First-principles data

With r2SCAN, we obtain for LiEu3O4 (Pnma, #62) an unscreened Drude plasma energy of 0.47 eV, a minimum Drude plasma frequency over polarization directions of 0.33 eV, an energy of the lowest plasmon mode of 13.22 eV, a solar absorptance of an opaque sample of 86 %, a visible light transmission (VLT) through a 10 nm film of 83 % and a spectral width of the hyperbolic regime of 0.00 eV.
With r2SCAN, we obtain for Ta2MoZn (P4/mmm) a principal component of the electric field gradient at the tantalum site of -3.86 ×10²¹ V/m², an EFG asymmetry parameter η at the Ta site of 0.00, a Ta quadrupolar coupling magnitude of 296 MHz, a highest Ta NQR frequency of 63.4 MHz, a principal component of the electric field gradient at the molybdenum site of 3.93 ×10²¹ V/m² and an EFG asymmetry parameter η at the Mo site of 0.00.